| Formula | Space group | Method | Calculated band gap [eV] |
|---|---|---|---|
| tetragonal Li3BiSe4 | I-42m | DFT-HSE06 | 1.41 |
| monoclinic Al5Te6 | C2/m | HSE12s | 0.00 |